Computed values

HSE06 + SOC predicts that holes in Ca₃SbAs (space group Pmmn) has a S (300 K, doping 1e+21 cm⁻³) of 17 μV K⁻¹. r2SCAN with HSE06 band edges gives O on N's site in Ba3NF3 (space group P21/m) (in equilibrium with the phases into which the crystal would decompose) (remark: further charges may be stable) a formation energy for EF in the middle of the band gap of -0.13 eV. r2SCAN+rVV10 gives the 197Au Mössbauer effect in Au₂Ca₆NS (space group P2₁/c) an Au Mössbauer ΔEQ of 1.48 mm/s, a principal component of the electric field gradient at the gold site of 12.3 ×10²¹ V/m² and a η of the EFG at Au of 0.93. r2SCAN + SOC predicts that tetragonal Heusler MnRh₂Sb has a MCA constant of -0.27 MJ/m³ and a magnetocrystalline anisotropy (MCA) of -0.10 meV per magnetic atom.